Cu1 S4 Sr1 Ta1 (P21/m) | r2SCAN+rVV10 | bulk/shear modulus ratio: 2.37 | speed of sound (longitudinal): 2.87 km/s | transverse elastic wave velocity vt: 1.49 km/s | mean acoustic wave velocity: 1.67 km/s | Debye temperature θD: 172 K | κ_min: 0.39 W/m-K
Ca1 Ge1 Pd2 Si1 (P4/nmm) | r²SCAN | calcium electric field gradient (Vzz): 1.14 ×10²¹ V/m² | Ca-site field-gradient asymmetry parameter: 0.00 | absolute value of the nuclear quadrupole coupling constant of calcium: 1.12 MHz | max. NQR freq. (Ca): 0.241 MHz | germanium electric field gradient (Vzz): -9.99 ×10²¹ V/m² | Ge-site field-gradient asymmetry parameter: 0.00
Sr2CuAu4Zn3 (P-4m2) | r²SCAN | reflectivity at 450 nm: 66 % | reflectivity at 550 nm: 73 % | reflectivity at 633 nm: 70 % | reflectivity at 650 nm: 72 %
Mg1 Mo1 Sc1 (P4/nmm) | r²SCAN | rigidity modulus: 47.2 GPa | E: 117 GPa | negative ratio of transverse to axial strain: 0.24 | calculated density: 4.50 g/cm³ | bulk modulus under hydrostatic loading: 68.8 GPa | universal elastic anisotropy index: 1.3
Ag5 Au6 (C2/m) | r²SCAN | Ag 4d PDOS at EF (states/eV/Ag atom): 0.041 | Au 5d PDOS at EF (states/eV/Au atom): 0.073
C2 P1 V3 (P63/mmc) | r²SCAN | V 3d PDOS at EF (states/eV/V atom): 1.18 | C 2p PDOS at EF (states/eV/C atom): 0.12 | P 3p PDOS at EF (states/eV/P atom): 0.13
La2Pt4Al3Si (P-4m2) | r²SCAN (remark: elastically unstable) | stiffness matrix element C11: 188 GPa | stiffness matrix element C12: 70.6 GPa | stiffness matrix element C13: 121 GPa | stiffness matrix element C33: 174 GPa | stiffness matrix element C44: 55.3 GPa | stiffness matrix element C66: -6.7 GPa
Mg2 Rh3 Ti1 (Cmmm) | r²SCAN | Ti 3d orbital occupancy per atom: 2.7 | titanium 3d band centre (filled states only, Fermi level at zero): -2.61 eV | Rh 4d orbital occupancy per atom: 8.6 | rhodium 4d band centre (filled states only, Fermi level at zero): -2.48 eV